- Pt(MeCp)Me3 adsorbed on Si(100)-(2×1), with one NH2 and one H on each dimer, and every NH2 on the same side of the row, coverage 0.85 × 10¹⁴ cm⁻², molecular state: r²SCAN+rVV10 closest nonbonded contact between adsorbate C and surface H 2.60 angstrom, largest Δr(Pt–C) upon adsorption 0.020 angstrom